First-principles data

wolframite InNbO4(001) surface, 5.1 Å slab
functional: optB86b-vdW
theoretical lowest direct bandgap: 2.885 eV

AlN (F-43m, cubic), Pd dopant on an Al site (Pd(Al)), substituted fraction x = 1/27
functional: DD-r2SCANH
remark: doubtful
theoretical maximum bandgap in the neighbourhood of the Fermi energy: 2.622 eV
experimental value: undoped AlN (zincblende, F-43m): band gap = 5.4 eV (indirect)

Ni4Au3 (I4/mmm)
functional: r²SCAN
formation energy from the elements: 0.10 eV per atom

Sn4SSe7, Cl dopant on a Se site (Cl(Se)) (site 7 of 7) in a sheet, substituted fraction x = 1/21
functional: r2SCAN+rVV10
remark: doubtful
E_vac − EF: 5.08 eV

Fe8Zn (I4/mmm, tetragonal), neutral Zn antisite on the Fe site (Zn(Fe)) (14-fold site), 27-atom supercell
functional: PBEsol
N(E) within ~0.4 eV of EF: 0.933 states/eV per atom
spin polarization near the Fermi level: 5.27 %
total magnetization of the cell: 48.98 Bohr magnetons
maximum local spin moment: 2.209 Bohr magnetons

ZrNiSi (P63mc, hexagonal)
functional: PBEsol
lattice parameter a: 3.999 Å
unit-cell parameter c: 6.464 Å
D_calc: 6.603 g/cm3
mean nearest-neighbour distance: 2.445 Å
minimum interatomic distance: 2.370 Å

Ba2Ca4AlPb (P-1, triclinic)
functional: PET-OMat-S (machine-learned potential)
shear sound speed (polycrystalline): 1.863 km s⁻¹
θD^el: 179.6 K

TaPt3Se6Te2 (P3m1, trigonal)
functional: BEEF-vdW
remark: doubtful: it relaxed to a cell whose proportions differ from the given one's by over 8%
N(E) within ~0.4 eV of EF: 0.359 states/eV per atom

MgZnGa4O8 (R3m, rhombohedral), neutral Zn antisite on the Mg site (Zn(Mg)), pure-element reservoirs, 56-atom supercell
functional: optB88-vdW
remark: doubtful: it includes the strain energy of another functional's geometry
ΔEf: 3.33 eV

Cr2Mn, (0001) thin film, t_film ≈ 12 Å, surface ∥ parent {111}_cubic
functional: PBEsol+SOC
E_vac − EF: 4.09 eV

YRuAl11 (C2/m, monoclinic), Lu dopant on an Y site (Lu(Y)), substituted fraction x = 1/4
functional: SOGGA
N(E) within ~0.4 eV of EF: 0.419 states/eV per atom

IrCoPt (I4mm)
functional: r2SCAN+rVV10
N(E) within ~0.4 eV of EF: 1.007 states/eV per atom
maximum local spin moment: 2.096 Bohr magnetons

TiVO3(100) surface (P21/m, monoclinic), 9.1 Å slab
functional: r²SCAN
E_vac − EF: 4.74 eV

Sr2RuCuO6(100) surface (I4/m, tetragonal), 5.2 Å slab
functional: PBEsol
remark: doubtful
N(E) within ~0.2 eV of EF: 0.281 states/eV per atom
spin polarization near the Fermi level: 13.44 %

orthorhombic TmMnO3(001) surface, 5.2 Å slab
functional: PBEsol
total magnetic moment per atom: 1.09 μB/atom

SrPd2Si2(100) surface (I4/mmm, tetragonal), 10.7 Å slab
functional: r²SCAN
N(E) within ~0.2 eV of EF: 0.511 states/eV per atom

La2Au3Cu (Pmm2), Cd substituting for Au (next to 3 Au), 1 in 12
functional: WC
remark: doubtful: it includes the strain energy of another functional's geometry
ΔE_sub: 0.62 eV

ScPtNiGa (P-6m2), (11-20) surface, 6.2 Å film
functional: r²SCAN
E_vac − EF: 4.22 eV

Ga2BAs3(100) surface (I-4m2, tetragonal), 7.5 Å slab
functional: LDA
remark: doubtful: it includes the strain energy of another functional's geometry
surface energy: 0.84 J/m2

Rb2Na2ThO4 (C2/m, monoclinic), Ba dopant on a Na site (Ba(Na)), substituted fraction x = 1/6
functional: LDA
remark: doubtful: it includes the strain energy of another functional's geometry
ΔE_sub: -0.51 eV

Hf2GaC (R3m, rhombohedral), Si dopant on a Ga site (Si(Ga)), substituted fraction x = 1/7
functional: r²SCAN
lattice parameter a: 3.266 Å
unit-cell parameter c: 20.96 Å
mean distance between the dopant and its 13 nearest neighbours: 3.154 Å
change in average atomic volume: -0.743 %

LaPdIn2, (001) thin film, thickness ≈ 11 Å, Zn substituted for the outermost In
functional: PBEsol
E_vac − EF: 3.91 eV

Co4PtAl5(110) surface (P4/mmm, tetragonal), 4.0 Å slab
functional: optB86b-vdW+SOC
N(E) within ~0.2 eV of EF: 1.064 states/eV per atom
maximum local spin moment: 1.006 Bohr magnetons
max. abs. orbital moment on a single atom: 0.053 Bohr magnetons

KGaPH (P3m1), As substituting for P, 25% As
functional: HSE06
theoretical maximum bandgap in the neighbourhood of the Fermi energy: 2.452 eV
theoretical HOMO-LUMO gap: 2.452 eV

RhPtPd6 (P4/mmm), neutral Pd vacancy (next to 8 Pd and 4 Pt), 32-atom cell, from the pure elements
functional: HSE06
remark: doubtful: it includes the strain energy of another functional's geometry
ΔEf: 1.50 eV

Rb2PuCl6 (P-3m1, trigonal)
functional: r²SCAN
total magnetic moment per atom: 0.44 μB/atom

Mg2PbSnSe4 (Pmm2), neutral Se vacancy (site 3 of 4), 32-atom cell, from the pure elements
functional: PBEsol
ΔEf: 2.31 eV

Hf4Ti3C3N4 (R3m, rhombohedral)
functional: PET-OMat-S (machine-learned potential)
single-crystal elastic constant C44: 170.1 GPa
Poisson's ratio (Hill): 0.225

Tl2HSBr, (100) film, about 12 Å thick (on the ordered crystal's own axes), with K for the outermost Tl
functional: HSE06
theoretical lowest direct bandgap: 2.920 eV

RaAs2O6 (P-31m, trigonal)
functional: HSE06
electron band mass: 0.39 m_0

SrTe2(100) surface (I4/mcm, tetragonal), 10.4 Å slab
functional: N12-SX
valence band maximum below the vacuum level: 5.01 eV

HfTaSe3Te (P3m1, trigonal), I dopant on a Te site (I(Te)), substituted fraction x = 1/4
functional: vdW-DF2
N(E) within ~0.4 eV of EF: 0.358 states/eV per atom